clean Si(001)-2×1 with rebonded SB steps, reaction SiHCl3(g) → SiCl3* + H* (dissociative adsorption) at two neighbouring rebonded atoms at a step's foot (bare Si and bare Si), 4.73 nm² cell; HSE06-D3(BJ)//r²SCAN+rVV10 (remark: not checked against measurements; the steps were kept buckled, though a level form with spins is lower in some methods); energy of adsorption before reaction, with negative values for bound states -0.66 eV